Formula  System  Functional  Remark  Result
surface decomposition of SiClI$_3$* to SiI$_3$* + Cl* on the Si termination of TiSi$_2$(111) in the C54 phase  -  harmonic transition-state theory on optB88-vdW//rev-vdW-DF2  the same calculation in rev-vdW-DF2 missed its lab check on barriers; only an estimate, as no saddle converged  log10 of the rate constant of the forward reaction in s⁻¹ at 200 °C 8.1; log10 of the rate constant of the forward reaction in s⁻¹ at 300 °C 8.9; log10 of the rate constant of the forward reaction in s⁻¹ at 400 °C 9.4; log10(k$_{rev}$/s⁻¹) at 300 °C, per site at unit coverages 0.6; log10 of the reaction probability per incident gas molecule at 300 °C -1.8
H loss from adsorbed AlH(CH$_3$)$_2$ to give Al(CH$_3$)$_2$* and H* on Al/Ni-terminated NiAl(110) with 12.8 atoms/nm² of predeposited Al  A = 0.94 nm²  harmonic transition-state theory on RPBE//rev-vdW-DF2  the surface itself rearranges  log10 of the rate constant of the forward reaction in s⁻¹ at 200 °C 10.5; log10 of the rate constant of the forward reaction in s⁻¹ at 300 °C 11.1; log10 of the rate constant of the forward reaction in s⁻¹ at 400 °C 11.5; log10 of the reaction probability per incident gas molecule at 300 °C -0.2
splitting of SiCl(CH3)2* into co-products SiClCH3* and CH3* on the (110) face of tungsten  -  harmonic transition-state theory on optB88-vdW//rev-vdW-DF2  the same calculation in rev-vdW-DF2 missed its lab check on barriers; further bonds break past the saddle  log10 of the rate constant of the forward reaction in s⁻¹ at 200 °C 7.0; log10 of the rate constant of the forward reaction in s⁻¹ at 300 °C 8.0; log10 of the rate constant of the forward reaction in s⁻¹ at 400 °C 8.8; log10(k$_{rev}$/s⁻¹) at 300 °C, per site at unit coverages 7.8
dissociation of adsorbed cyclo[C(CH(CH$_3$)$_2$)CH$_2$CH$_2$CH(CH$_3$)CHCH] into cyclo[C(CH(CH$_3$)$_2$)CH$_2$CH$_2$C(CH$_3$)CHCH]* and H* on Ru(10$\bar{1}$1)  -  harmonic transition-state theory on optB88-vdW//rev-vdW-DF2  the same calculation in rev-vdW-DF2 missed its lab check on barriers  log10 of the rate constant of the forward reaction in s⁻¹ at 200 °C 12.5; log10 of the rate constant of the forward reaction in s⁻¹ at 300 °C 12.7; log10 of the rate constant of the forward reaction in s⁻¹ at 400 °C 12.8; log10(k$_{rev}$/s⁻¹) at 300 °C, per site at unit coverages 7.1
reaction MoCp2* → Mo(cyclo[CCHCHCHCH])(Cp)* + H* on Si-terminated tetragonal MoSi2(112)  -  harmonic transition-state theory on RPBE//rev-vdW-DF2  the barrier may be too low, as DFT didn't follow the whole path  log10 of the rate constant of the forward reaction in s⁻¹ at 200 °C -1.4; log10 of the rate constant of the forward reaction in s⁻¹ at 300 °C 1.1; log10 of the rate constant of the forward reaction in s⁻¹ at 400 °C 2.8; log10(k$_{rev}$/s⁻¹) at 300 °C, per site at unit coverages -6.8
the reaction RhCl* + H* → Rh* + HCl* on Al/Rh-terminated RhAl(110)  -  harmonic transition-state theory on optB88-vdW//rev-vdW-DF2  the same calculation in rev-vdW-DF2 missed its lab check on barriers  log10 of the forward rate coefficient in s⁻¹ per surface site at 200 °C, for unit coverages of the reactants -1.9; log10 of the forward rate coefficient in s⁻¹ per surface site at 300 °C, for unit coverages of the reactants 0.9; log10 of the forward rate coefficient in s⁻¹ per surface site at 400 °C, for unit coverages of the reactants 2.9; log10(k$_{rev}$/s⁻¹) at 300 °C, per site at unit coverages 11.4
the reaction N2H4* + F* → NH2NH* + HF* on Mo(111)  -  harmonic transition-state theory on optB88-vdW//rev-vdW-DF2  the same calculation in rev-vdW-DF2 missed its lab check on barriers; a lower minimum lies just before the saddle  log10 of the forward rate coefficient in s⁻¹ per surface site at 200 °C, for unit coverages of the reactants 6.8; log10 of the forward rate coefficient in s⁻¹ per surface site at 300 °C, for unit coverages of the reactants 7.9; log10 of the forward rate coefficient in s⁻¹ per surface site at 400 °C, for unit coverages of the reactants 8.6
elementary step TaBr$_5$(ads) + Al(ads) → TaBr$_4$(ads) + AlBr(ads) on the Al-terminated (110) surface of Al$_3$Ta  -  harmonic transition-state theory on RPBE//rev-vdW-DF2  the saddle has no imaginary mode on a rigid slab; a lower path, on which other bonds change too, may exist; further bonds break past the saddle  log10 of the forward rate coefficient in s⁻¹ per surface site at 200 °C, for unit coverages of the reactants 3.8; log10 of the forward rate coefficient in s⁻¹ per surface site at 300 °C, for unit coverages of the reactants 5.3; log10 of the forward rate coefficient in s⁻¹ per surface site at 400 °C, for unit coverages of the reactants 6.3
reaction Ti(N(CH$_3$)$_2$)* → Ti* + N(CH$_3$)$_2$* on N/Ti-terminated TiN(100)  -  harmonic transition-state theory on RPBE//rev-vdW-DF2  an earlier saddle may be higher  log10 of the rate constant of the forward reaction in s⁻¹ at 200 °C -0.3; log10 of the rate constant of the forward reaction in s⁻¹ at 300 °C 2.0; log10 of the rate constant of the forward reaction in s⁻¹ at 400 °C 3.6; log10(k$_{rev}$/s⁻¹) at 300 °C, per site at unit coverages 11.3
AlH(CH$_3$)Cl* → Al(CH$_3$)Cl* + H* on the Al-terminated Al$_3$Ti(110) surface  -  harmonic transition-state theory on r²SCAN+rVV10//rev-vdW-DF2  the same calculation in rev-vdW-DF2 missed its lab check on barriers  log10 of the rate constant of the forward reaction in s⁻¹ at 200 °C 9.7; log10 of the rate constant of the forward reaction in s⁻¹ at 300 °C 10.5; log10 of the rate constant of the forward reaction in s⁻¹ at 400 °C 11.0; log10(k$_{rev}$/s⁻¹) at 300 °C, per site at unit coverages 10.2; log10 of the reaction probability per incident gas molecule at 300 °C 0.0
breakdown of Al(CH$_3$)$_3$Cl already adsorbed on Al/Co-terminated CoAl(110) into Al(CH$_3$)$_2$Cl* and CH$_3$*  -  harmonic transition-state theory on r²SCAN+rVV10//rev-vdW-DF2  the same calculation in rev-vdW-DF2 missed its lab check on barriers; no saddle, as the path falls straight to the products; the slab's lower magnetic state isn't used; further bonds break past the saddle  log10 of the rate constant of the forward reaction in s⁻¹ at 200 °C 9.8; log10 of the rate constant of the forward reaction in s⁻¹ at 300 °C 9.8; log10 of the rate constant of the forward reaction in s⁻¹ at 400 °C 9.9; log10(k$_{rev}$/s⁻¹) at 300 °C, per site at unit coverages 0.1
conversion of adsorbed CH$_2$CHCCH$_2$ and adsorbed oxygen into adsorbed CH$_2$CCHCH and adsorbed OH on Ir(111)  -  harmonic transition-state theory on r²SCAN+rVV10//rev-vdW-DF2  the same calculation in rev-vdW-DF2 missed its lab check on barriers  log10 of the forward rate coefficient in s⁻¹ per surface site at 200 °C, for unit coverages of the reactants -2.0; log10 of the forward rate coefficient in s⁻¹ per surface site at 300 °C, for unit coverages of the reactants 0.7; log10 of the forward rate coefficient in s⁻¹ per surface site at 400 °C, for unit coverages of the reactants 2.6; log10(k$_{rev}$/s⁻¹) at 300 °C, per site at unit coverages 2.1
H-transfer step from adsorbed CH$_3$N(CH)CH$_3$ to the Cu(111) surface, CH$_3$N(CH)CH$_3$* → CH$_3$N(CH)CH$_2$* + H*  -  harmonic transition-state theory on RPBE//rev-vdW-DF2  -  log10 of the rate constant of the forward reaction in s⁻¹ at 200 °C 0.3; log10 of the rate constant of the forward reaction in s⁻¹ at 300 °C 2.3; log10 of the rate constant of the forward reaction in s⁻¹ at 400 °C 3.8; log10(k$_{rev}$/s⁻¹) at 300 °C, per site at unit coverages 8.2
SiFN(CH$_3$)$_2$* ⟶ SiN(CH$_3$)$_2$* + F* at the Ni-terminated (100) facet of δ-phase Ni$_2$Si (lattice constants b < a < c)  -  harmonic transition-state theory on r²SCAN+rVV10//rev-vdW-DF2  the same calculation in rev-vdW-DF2 missed its lab check on barriers  log10 of the rate constant of the forward reaction in s⁻¹ at 200 °C -1.5; log10 of the rate constant of the forward reaction in s⁻¹ at 300 °C 1.0; log10 of the rate constant of the forward reaction in s⁻¹ at 400 °C 2.8; log10(k$_{rev}$/s⁻¹) at 300 °C, per site at unit coverages 8.2
the reaction CH3O* → CH3* + O* on Si-terminated tetragonal WSi2(112)  -  harmonic transition-state theory on optB88-vdW//rev-vdW-DF2  the same calculation in rev-vdW-DF2 missed its lab check on barriers; the surface itself rearranges  log10 of the rate constant of the forward reaction in s⁻¹ at 200 °C -5.8; log10 of the rate constant of the forward reaction in s⁻¹ at 300 °C -2.4; log10 of the rate constant of the forward reaction in s⁻¹ at 400 °C 0.0; log10(k$_{rev}$/s⁻¹) at 300 °C, per site at unit coverages -11.6
adsorbed Si$_3$H$_8$ + adsorbed Cl → adsorbed SiH$_3$SiH$_2$SiH$_2$ + adsorbed HCl on Si-terminated NbSi$_2$(10$\bar{1}$2)  -  harmonic transition-state theory on r²SCAN+rVV10//rev-vdW-DF2  the same calculation in rev-vdW-DF2 missed its lab check on barriers; a lower path, on which other bonds change too, may exist  log10 of the forward rate coefficient in s⁻¹ per surface site at 200 °C, for unit coverages of the reactants -8.2; log10 of the forward rate coefficient in s⁻¹ per surface site at 300 °C, for unit coverages of the reactants -4.2; log10 of the forward rate coefficient in s⁻¹ per surface site at 400 °C, for unit coverages of the reactants -1.4; log10(k$_{rev}$/s⁻¹) at 300 °C, per site at unit coverages 3.0
the reaction NH* + O* → OH* + N* on Al-terminated γ-TiAl(110)  -  harmonic transition-state theory on r²SCAN+rVV10//rev-vdW-DF2  the same calculation in rev-vdW-DF2 missed its lab check on barriers; the slab's lower magnetic state isn't used  log10 of the forward rate coefficient in s⁻¹ per surface site at 200 °C, for unit coverages of the reactants 0.1; log10 of the forward rate coefficient in s⁻¹ per surface site at 300 °C, for unit coverages of the reactants 2.4; log10 of the forward rate coefficient in s⁻¹ per surface site at 400 °C, for unit coverages of the reactants 4.0; log10(k$_{rev}$/s⁻¹) at 300 °C, per site at unit coverages 7.4
the reaction CCHCHCHC* → CHCHCHC* + C* on Rh(111) precovered with 4.0 N per nm²  1.01 nm² cell  harmonic transition-state theory on optB88-vdW//rev-vdW-DF2  the same calculation in rev-vdW-DF2 missed its lab check on clean surfaces' barriers  log10 of the rate constant of the forward reaction in s⁻¹ at 200 °C -6.4; log10 of the rate constant of the forward reaction in s⁻¹ at 300 °C -3.1; log10 of the rate constant of the forward reaction in s⁻¹ at 400 °C -0.7
splitting of the cyclic adsorbate CH$_2$CHCHCHCHCH into adsorbed C$_6$H$_6$ and one hydrogen adatom on the (111) face of nickel  -  harmonic transition-state theory on rev-vdW-DF2  this method missed its lab check on barriers  log10 of the rate constant of the forward reaction in s⁻¹ at 200 °C 10.5; log10 of the rate constant of the forward reaction in s⁻¹ at 300 °C 11.0; log10 of the rate constant of the forward reaction in s⁻¹ at 400 °C 11.3; log10(k$_{rev}$/s⁻¹) at 300 °C, per site at unit coverages 4.0
conversion of adsorbed ScHBr$_2$ and adsorbed hydrogen into adsorbed ScBr$_2$ and adsorbed H$_2$ on Al/Sc-terminated Al$_3$Sc(111)  -  harmonic transition-state theory on rev-vdW-DF2  this method missed its lab check on barriers; the saddle is only one stage's, and another may be higher; DFT didn't follow the whole path  log10 of the forward rate coefficient in s⁻¹ per surface site at 200 °C, for unit coverages of the reactants 4.3; log10 of the forward rate coefficient in s⁻¹ per surface site at 300 °C, for unit coverages of the reactants 5.9; log10 of the forward rate coefficient in s⁻¹ per surface site at 400 °C, for unit coverages of the reactants 7.0; log10(k$_{rev}$/s⁻¹) at 300 °C, per site at unit coverages 9.8
the reaction SiH3SiHSiH3* → SiH3SiH* + SiH3* on Si-terminated TaSi2(10-12)  -  harmonic transition-state theory on r²SCAN+rVV10//rev-vdW-DF2  the same calculation in rev-vdW-DF2 missed its lab check on barriers; an adsorbate has partly split; the saddle has no imaginary mode on a rigid slab; the saddle is mainly another motion than the bond's breaking; further bonds break past the saddle  log10 of the rate constant of the forward reaction in s⁻¹ at 200 °C 10.2; log10 of the rate constant of the forward reaction in s⁻¹ at 300 °C 10.6; log10 of the rate constant of the forward reaction in s⁻¹ at 400 °C 10.9
CHCHNH$_2$* → CHCHNH* + H* on the Si-terminated NiSi$_2$(111) surface  -  harmonic transition-state theory on rev-vdW-DF2  this method missed its lab check on barriers  log10 of the rate constant of the forward reaction in s⁻¹ at 200 °C 5.3; log10 of the rate constant of the forward reaction in s⁻¹ at 300 °C 6.4; log10 of the rate constant of the forward reaction in s⁻¹ at 400 °C 7.2; log10(k$_{rev}$/s⁻¹) at 300 °C, per site at unit coverages 2.9
the reaction HfCl* + H* → Hf* + HCl* on Si-terminated HfSi(210) (axes b < c < a)  -  harmonic transition-state theory on optB88-vdW//rev-vdW-DF2  the same calculation in rev-vdW-DF2 missed its lab check on barriers; freeing the products takes more than this barrier; no saddle, and the path may rise further; a reactant or product has no intact minimum  log10 of the forward rate coefficient in s⁻¹ per surface site at 200 °C, for unit coverages of the reactants -13.6; log10 of the forward rate coefficient in s⁻¹ per surface site at 300 °C, for unit coverages of the reactants -8.7; log10 of the forward rate coefficient in s⁻¹ per surface site at 400 °C, for unit coverages of the reactants -5.2
HCl* + O* → OH* + Cl* on the Si-terminated IrSi(011) surface (b < a < c)  -  harmonic transition-state theory on optB88-vdW//rev-vdW-DF2  the same calculation in rev-vdW-DF2 missed its lab check on barriers  log10 of the forward rate coefficient in s⁻¹ per surface site at 200 °C, for unit coverages of the reactants 11.3; log10 of the forward rate coefficient in s⁻¹ per surface site at 300 °C, for unit coverages of the reactants 11.6; log10 of the forward rate coefficient in s⁻¹ per surface site at 400 °C, for unit coverages of the reactants 11.8; log10(k$_{rev}$/s⁻¹) at 300 °C, per site at unit coverages -8.1